First-principles data

Formula  Symmetry  Functional  Elastic constant C44 [GPa]  Poisson's ratio (Hill average)  Longitudinal speed of sound in a polycrystal [km/s]  Transverse speed of sound in a polycrystal [km/s]  Elastic Debye temperature [K]
tetragonal Ir8Li3MgGe4  I4/mmm  PET-OMAD-S (machine-learned potential)  79.19  0.294  4.517  2.439  342.9